First-principles data

- melt-quenched amorphous InGaZnO4 (quench rate 270 K/ps), In atom (bonded to 5 O; 3.42 Å from the defect) at an O vacancy holding two H (charge +2; as one H on metal and a hydroxyl; the missing O was bonded to 1 In, 1 Ga and 2 Zn; nearest metals Ga at 1.8 Å, In at 2.1 Å, Zn at 2.4 Å, Zn at 2.5 Å and In at 3.5 Å): r2SCAN (remark: such values missed their lab check, which had only other elements; a learned potential made the glass) ¹¹⁵In C_Q -99 MHz, EFG asymmetry parameter η 0.39
- amorphous In-Ga-Zn-O (In:Ga:Zn = 3:1:1), In atom (bonded to 6 O at 2.14 to 2.37 Å), defect-free, melt-quenched sample 3: r2SCAN with semicore states (remark: such values missed their lab check, which had only other elements; a learned potential made the glass) ¹¹⁵In C_Q -106 MHz
- amorphous In2O3, In atom (bonded to 6 O at 2.16 to 2.36 Å), defect-free, quenched sample 4: r2SCAN with semicore states (remark: such values missed their lab check, which had only other elements; a learned potential made the glass) ¹¹⁵In C_Q 212 MHz
- amorphous In-Ga-Zn-O (In:Ga:Zn = 2:2:1), In atom (bonded to 6 O at 2.10 to 2.57 Å), defect-free, melt-quenched sample 8: HSE06 on r2SCAN geometries (remark: such values missed their lab check, which had only other elements; a learned potential made the glass) ¹¹⁵In C_Q -183 MHz
- amorphous indium gallium oxide with an atomic In:Ga ratio of 1:1, In atom (bonded to 6 O at 2.13 to 2.42 Å), defect-free, melt-quenched sample 3: LAK on r2SCAN geometries (remark: such values missed their lab check, which had only other elements; a learned potential made the glass) ¹¹⁵In C_Q 148 MHz
- amorphous In-Ga-Zn-O (In:Ga:Zn = 2:1:1), In atom (bonded to 4 O; to 5 O without the defect; 2.79 Å from the defect) at an O vacancy (charge +2; the missing O was bonded to 3 In and 1 Zn; nearest metals Zn at 2.1 Å, In at 2.2 Å, In at 2.8 Å, In at 2.9 Å and Ga at 3.1 Å): r2SCAN (remark: such values missed their lab check, which had only other elements; a learned potential made the glass; includes a lasting rearrangement of the glass) ¹¹⁵In C_Q 198 MHz, EFG asymmetry parameter η 0.62
- amorphous In-Ga-Zn-O (In:Ga:Zn = 4:1:1), In atom (bonded to 6 O; 3.42 Å from the defect) at an O vacancy (charge +2; the missing O was bonded to 2 In and 2 Zn; nearest metals In at 2.0 Å, Zn at 2.4 Å, In at 2.7 Å, Zn at 2.8 Å and In at 3.4 Å): r2SCAN (remark: such values missed their lab check, which had only other elements; a learned potential made the glass; includes a lasting rearrangement of the glass) ¹¹⁵In C_Q 209 MHz, EFG asymmetry parameter η 0.61
- amorphous In-Ga-Zn-O (In:Ga:Zn = 2:1:3), In atom (bonded to 5 O; 2.99 Å from the defect) at an O vacancy (charge +2; the missing O was bonded to 1 In, 1 Ga and 2 Zn; nearest metals Zn at 2.1 Å, Zn at 2.1 Å, In at 2.4 Å, Ga at 2.6 Å and In at 3.0 Å): r2SCAN (remark: such values missed their lab check, which had only other elements; a learned potential made the glass; the sign means little, as η is near 1) ¹¹⁵In C_Q -142 MHz, EFG asymmetry parameter η 0.96
- amorphous In-Ga-Zn oxide (In:Ga:Zn = 3:1:2), In atom (bonded to 5 O at 2.03 to 2.30 Å), defect-free, quenched sample 5: LAK on r2SCAN geometries (remark: such values missed their lab check, which had only other elements; a learned potential made the glass) ¹¹⁵In C_Q 144 MHz
- amorphous In-Ga oxide (In:Ga = 1:2), In atom (bonded to 6 O at 2.13 to 2.31 Å), defect-free, quenched sample 1: r2SCAN (remark: such values missed their lab check, which had only other elements; a learned potential made the glass; the sign means little, as η is near 1) ¹¹⁵In C_Q 155 MHz, EFG asymmetry parameter η 0.98
- amorphous In-Ga-Zn-O (In:Ga:Zn = 4:2:3), In atom (bonded to 5 O at 2.07 to 2.19 Å), defect-free, melt-quenched sample 5: r2SCAN (remark: such values missed their lab check, which had only other elements; a learned potential made the glass) ¹¹⁵In C_Q 103 MHz, EFG asymmetry parameter η 0.18
- amorphous In-Ga-Zn-O (In:Ga:Zn = 10:1:1), In atom (bonded to 6 O at 2.11 to 2.26 Å), defect-free, melt-quenched sample 2: HSE06 on r2SCAN geometries (remark: such values missed their lab check, which had only other elements; a learned potential made the glass) ¹¹⁵In C_Q -129 MHz
- amorphous In-Ga-Zn-O (In:Ga:Zn = 1:1:2), In atom (bonded to 5 O; 3.35 Å from the defect) at an O vacancy (charge +2; the missing O was bonded to 2 Ga and 1 Zn; nearest metals Ga at 1.7 Å, Zn at 1.9 Å, Ga at 1.9 Å, Zn at 3.3 Å and In at 3.3 Å): r2SCAN (remark: such values missed their lab check, which had only other elements; a learned potential made the glass; the structure isn't a minimum in HSE06; includes a lasting rearrangement of the glass) ¹¹⁵In C_Q -396 MHz, EFG asymmetry parameter η 0.29